Simulation summary

SrRh2P4 (I4/mmm, no. 139); r²SCAN; mass density: 5.39 g cm⁻³; decomposition energy (negative if stable): 67 meV per atom; cohesive energy Ec: 4.61 eV per atom; D(EF): 0.36 per eV per atom
Ag24Si7BO32 (R3, no. 146); r²SCAN; mass density: 6.66 g cm⁻³; decomposition energy (negative if stable): 37 meV per atom; cohesive energy Ec: 4.26 eV per atom; D(EF): 0.37 per eV per atom
CoAs2 (Fm-3m, no. 225); r²SCAN; mass density: 7.37 g cm⁻³; cohesive energy Ec: 3.48 eV per atom; D(EF): 0.48 per eV per atom [lab value: CoAs2 (P21/c): density = 7.2 g/cm³]
Sr2Pt(OH)2S2 (C2/m); r²SCAN; mass density: 4.86 g cm⁻³; decomposition energy (negative if stable): 78 meV per atom; cohesive energy Ec: 4.52 eV per atom
Sc2Nb2C3 (R-3m, no. 166); r²SCAN; mass density: 5.45 g cm⁻³; decomposition energy (negative if stable): 33 meV per atom; cohesive energy Ec: 6.97 eV per atom; D(EF): 0.22 per eV per atom
orthorhombic LiMgN; r²SCAN; mass density: 2.43 g cm⁻³; decomposition energy (negative if stable): -63 meV per atom; cohesive energy Ec: 3.47 eV per atom [lab value: LiMgN (antifluorite type): density = 2.41 g/cm³]
PbGe2O6 (P-31m, no. 162); r²SCAN; mass density: 7.67 g cm⁻³; cohesive energy Ec: 4.61 eV per atom
Fe2Ga3 (P-3m1, no. 164); r²SCAN; mass density: 7.24 g cm⁻³; decomposition energy (negative if stable): 9 meV per atom; cohesive energy Ec: 3.67 eV per atom; D(EF): 0.30 per eV per atom